Crystal & Case & Theory & Remark & Result \\
\hline
the reaction Ru(cymene)(chd)* → Ru(cyclo[CH2CHCHCHCHCH])(cymene)* + H* on Ru(10-15) & chd: 1,3-cyclohexadiene, cymene: p-cymene & harmonic transition-state theory on r2SCAN+rVV10//rev-vdW-DF2 & the same calculation in rev-vdW-DF2 missed its lab check on barriers & lg(k_fwd/s⁻¹) at 200 °C 13.0; lg(k_fwd/s⁻¹) at 300 °C 13.1; lg(k_fwd/s⁻¹) at 400 °C 13.1; common logarithm of the rate constant of the back reaction in s⁻¹ per site, at 300 °C and unit coverages 6.5; log10 of the reaction probability per gas-surface collision at 300 °C 0.0 \\
HCO* dissociation to CO* + H* at the (111) surface of molybdenum & - & harmonic transition-state theory on rev-vdW-DF2 & this method missed its lab check on barriers & lg(k_fwd/s⁻¹) at 200 °C 12.9; lg(k_fwd/s⁻¹) at 300 °C 13.0; lg(k_fwd/s⁻¹) at 400 °C 13.0; common logarithm of the rate constant of the back reaction in s⁻¹ per site, at 300 °C and unit coverages 6.7 \\
Rh(PF₃)₂* dissociation into Rh(PF₃)* and PF₃* on Rh(211) & - & harmonic transition-state theory on optB88-vdW//rev-vdW-DF2 & the same calculation in rev-vdW-DF2 missed its lab check on barriers; the saddle is mainly another motion than the bond's breaking & lg(k_fwd/s⁻¹) at 200 °C 11.3; lg(k_fwd/s⁻¹) at 300 °C 11.5; lg(k_fwd/s⁻¹) at 400 °C 11.6; common logarithm of the rate constant of the back reaction in s⁻¹ per site, at 300 °C and unit coverages 10.2 \\